Calculated properties

r2SCAN predicts that a Zn atom (bonded to 5 O; 2.81 Å from the defect) at interstitial H (charge +1; as a hydroxyl; nearest metals Zn at 2.4 Å, Zn at 2.5 Å, Ga at 2.6 Å, In at 2.8 Å and Zn at 2.8 Å) in amorphous InGaZnO4 (cooled at 270 K/ps) (remark: not checked against measurements; a learned potential made the glass; includes a lasting rearrangement of the glass; without the cell's charged background, about 0.2 eV higher per unit of positive charge; with the core hole its sign may differ) has a Zn 1s binding energy shift without final-state effects, relative to the Zn average in the defect-free film of -0.10 eV and an initial-state Zn 1s core-level shift (CLS) from the same atom's binding energy in the pristine structure of -0.13 eV.